When a neutral interstitial carbon atom (Cᵢ) in intermetallic ZrBi (P2₁3) (32-atom cell) is calculated with r2SCAN, the maximum atomic displacement in the host lattice is 0.121 Å.
When MgZn₃S₃Se(11-20) (P3m1) (7.8 Å film) is calculated with PET-MAD-S 1.6+D3(BJ) (machine-learned potential), the specific surface energy is 0.64 J m-2.
We ran vdW-DF-cx on intermetallic Ti₄TaRu₅(110) (P4/mmm) (8.7 Å film) (remark: doubtful: it includes the strain energy of another functional's geometry) and found that its specific surface energy is 2.90 J m-2.
When a neutral Ge vacancy in Ba2NiGe (R3m) (28-atom cell) is calculated with r2SCAN, the electronic density of states near the Fermi level (within about 0.4 eV) is 0.858 states/eV per atom.
When a film with its surfaces parallel to the (100) planes of BaAu₄As₂ (barium gold arsenide) (about 12 Å thick (on the ordered crystal's own axes), with Hg for the outermost Au) is calculated with HSE06, the computed E_g is 0.00 eV.
We ran PBEsol+DMFT on a substitutional zinc impurity at the aluminum site (ZnAl) in intermetallic MnAl (Pm-3m) (1 in 16) and found that its max. long-lived d moment (PM state) is 2.608 μ_B and its largest instantaneous d-shell magnetic moment is 2.992 μ_B.
When a film with its surfaces parallel to the (110) planes of intermetallic Zr₃Fe₂Rh (about 9 Å thick ({110} on the underlying cubic axes)) is calculated with HSE12, the electronic density of states near the Fermi level (within about 0.2 eV) is 0.319 states/eV per atom, the electron spin polarization in an energy window around E_F is 3.04 % and the max. atomic spin moment m_s is 2.568 μ_B.
We ran PET-OMat-S (machine-learned potential) on SrYAgSSe₂ (Cmcm) and found that its ΔH_f is -1.56 eV atom⁻¹.